First-principles data

r²SCAN+rVV10 gives the reaction HfCl4 → HfCl3* + Cl* at a full inhibitor layer of butyltrihydroxysilane (bound by Si(nBu)(OH)3 + OH* → SiC4H11O3* + H2O; 4.2 per nm²), less one molecule per cell, on a-HfO2 with a surface OH coverage of 6.7 per nm² (1.19 nm² cell) (remark: not checked against measurements; one patch of a glass that a learned potential made; the inhibitors move aside, over an unknown barrier; the reference layer relaxed to a lower form; the top may be a constrained point on the way into the layer) a transition-state energy (relative to the separated reactants) of -0.97 eV and a shift of the transition-state energy by the inhibitor (inhibited less uninhibited surface, each at its best site) of 1.30 eV.